Computed values

monoclinic HfO2, niobium–aluminum defect pair (Nb_Hf–Al_Hf), charge +1, spin 1/2, about C1 symmetry, nucleus: Hf with 7 O at 2.03 to 2.28 Å, 2.28 Å from the atom with the most spin by HSE (remark: a lower, rearranged state exists) → ∫(ρ↑ − ρ↓) dV over the atom's Voronoi cell -0.011 electrons, atomic p spin population ρ_p (PAW sphere) -0.001 electrons, d-projected spin magnetization within the atom's PAW sphere -0.010 electrons
O-site N near the a-HfO2/a-InGa3Zn2O8 interface, d = 1.9 Å from interface 1 into a-HfO2, first shell 3 Hf / 1 Zn by TASK (remark: one site in one model; includes a wider rearrangement of the stack; not converged with the cell's size; the same calculation in HSE06 missed its lab check) → effective correlation energy U (negative for negative-U behavior), charge state +4 1.08 eV, effective correlation energy U (negative for negative-U behavior), charge state +3 -0.01 eV, effective correlation energy U (negative for negative-U behavior), charge state +2 -0.92 eV
Si2Cl6* → 2 SiCl3* over Si-terminated CoSi2(111) bearing 3.6 CO per nm², lateral cell area: 1.12 nm² by rev-vdW-DF2 (remark: this method missed its lab check on clean surfaces' barriers; only an estimate, as no saddle converged; the clean surface's value is doubtful) → TS energy shift, covered minus clean surface, gas-referenced -0.70 eV
reactant complex of the gas-phase abstraction Al(CH3CH(CH3)O)(CH3)2 + H → Al(CH3CH(CH3)O)(CH2)(CH3) + H2, in the doublet electronic state by PBE0-D3(BJ)//ωB97X-D3(BJ) (remark: not checked against measurements) → relative enthalpy ΔH at 298 K (isolated reactants taken as zero) -31.7 kJ/mol
IrO2 (P4_2/mnm, #136), substitutional zirconium on the iridium site (Zr_Ir), rich limits from the elemental reference phases or the onset of spontaneous vacancy formation, neglecting secondary compound phases by PBEsol on r²SCAN geometries (remark: not checked against measurements) → solution energy of Zr under Ir-rich conditions, relative to bulk Zr -6.63 eV, solution energy of Zr under O-rich conditions, relative to bulk Zr -9.28 eV
4H-SiC(0001), with one H on each top Si atom, etch step (*C)3Si• + NF3(g) → (*C)3SiF + NF2(g) (the dangling bond taking F from NF3), 0.98 nm² cell by r²SCAN+rVV10 (remark: on the hexagonally stacked one of this polytype's two terraces; charges from the smooth valence density) → Bader charge Q_B (reacting Si, TS) 2.17 e, Bader charge Q_B (reacting N, TS) 0.84 e, Bader charge Q_B (reacting F, TS) -0.36 e
N diffusion into the Al/Ir-terminated IrAl(110) surface, N overlayer of areal density 5.9 nm⁻² (3 atoms per cell), most weakly held atom penetrating from its optimal site on the surface to its optimal site no more than 2.15 Å beneath it, remainder left adsorbed by RPBE on rescaled rev-vdW-DF2 geometries (remark: not checked against measurements; the layer reconstructs the surface, and other reconstructions may be lower; metastable, as a structure with two adatoms bonded lies lower; a lower route may have been missed; the saddle leads to a state with another adatom moved) → overall ΔE‡ (no ZPE correction) 1.69 eV
amorphous In-Ga-Zn-O (In:Ga:Zn = 5:1:6), Zn atom (bonded to 4 O at 1.92 to 2.03 Å) (the lower in coupling of 2 such), undefected host, quenched structure no. 6 by r²SCAN with semicore states (remark: such values missed their lab check; a learned potential made the glass) → ⁶⁷Zn quadrupole coupling constant (C_Q) -19.7 MHz
alpha-quartz SiO2 (P3221), Cd on Si's site, charge -1, spin 1/2, about C1 symmetry, nucleus: O with 2 Si at 1.60 to 1.62 Å, 2.55 Å from the atom with the most spin by r²SCAN on HSE06 geometries (remark: in a test radical the isotropic part was over 25% off the all-electron value) → isotropic ¹⁷O HFCC -6.33 MHz, uniaxial hyperfine constant b of the oxygen-17 nucleus (A∥ = a + 2b) -11.5 MHz
bare Pt(111), C atom (bonded to H, 2 C and Hf; one of 5 alike) of intact adsorbed HfCp(NMe2)3, coverage 0.94 per nm² by r²SCAN ΔSCF on r²SCAN+rVV10 geometries (remark: not checked against measurements) → initial-state part of the C 1s shift (relative to C bonded to H, 2 C and Hf in gaseous HfCp(NMe2)3, after adding the adsorbate-free surface's work function) 2.57 eV
Ge(110) surface with all other sites capped by H, band of the Ge-P stretch of PH2 bonded to Ge (one mode per cell) at the reacting site after the step PH3(g) → PH2* + H* (at two bonded surface atoms (bare Ge and bare Ge)), A_cell = 1.4 nm² by GGA-PBEsol (remark: another conformer than in r2SCAN+rVV10; the product may have lower forms) → harmonic wavenumber 331 1/cm
gaseous AsMe2(OiPr)⁺, doublet, cation of: isopropoxydimethylarsine by ωB97X-D3(BJ) → As partial atomic charge (Hirshfeld) 0.57 e, least positive q_Hirshfeld on one Me ligand 0.15 e, most positive Hirshfeld partial charge among the CH3 ligands 0.16 e, OiPr Hirshfeld charge 0.11 e, spin population (Hirshfeld) of the arsenic atom 0.58, minimum stockholder (Hirshfeld) spin population summed over the atoms of one methyl ligand 0.10